Calculated properties

SnSSe on SnS2 with the Se plane at the interface (Se-Sn-S upward), sliding from AbC AbC to AbC BcA stacking (atomic planes listed from the bottom, A/B/C for anions, layers strained to share one in-plane unit cell) was studied in r²SCAN+rVV10 (remark: not checked against measurements), where its a-axis lattice constant equals 3.694 Å, its equibiaxial strain in the SnS2 layer equals 1.07 %, its biaxial strain, SnSSe layer with Se-Sn-S ordering from the bottom equals -1.12 %, its size of the electrostatic potential jump across an isolated SnSSe layer strained to this lattice equals 0.303 V, its shift in the vacuum electrostatic potential step, Δ(V_above − V_below) equals -41.5 mV and its switchable 2D polarization (half the absolute change in out-of-plane dipole moment per unit area) equals 0.184 pC/m. Within rev-vdW-DF2, a parallel bilayer of CdI2-type ZnBr2 on HfSe2 sliding from AbC AbC to AbC BcA stacking (atomic planes listed from the bottom, A/B/C for anions, layers strained to share one in-plane unit cell) (remark: not checked against measurements) is found to have an a-axis lattice constant of 3.738 Å, a shift in the vacuum electrostatic potential step, Δ(V_above − V_below) of -47.2 mV and a switchable 2D polarization (half the absolute change in out-of-plane dipole moment per unit area) of 0.209 pC/m. a bilayer of PtSSe (S-Pt-Se from the bottom) on PtSSe (Se-Pt-S from the bottom) sliding from AcB CbA to AcB AcB stacking (stacking notation starts at the bottom, capitals mark anions) was studied in rev-vdW-DF2 (remark: not checked against measurements), where its lattice constant set equal to that of the freestanding monolayer equals 3.628 Å. a bilayer of SnSSe (Se-Sn-S from the bottom) on GaSe sliding from AbbA BaC to AbbA CbA stacking (atomic planes listed from the bottom, A/B/C for anions, layers strained to share one in-plane unit cell) was studied in DFT (LDA) (remark: not checked against measurements), where its a-axis lattice constant equals 3.702 Å, its shift in the vacuum electrostatic potential step, Δ(V_above − V_below) equals 33.3 mV, its switchable 2D polarization (half the absolute change in out-of-plane dipole moment per unit area) equals 0.148 pC/m, its sliding energy barrier out of the AbbA CbA stacking equals 18.61 meV per unit cell, its sliding barrier per area (out of AbbA CbA stacking) equals 1.568 meV/Å² and its sliding barrier out of AbbA BaC stacking equals 15.56 meV per unit cell.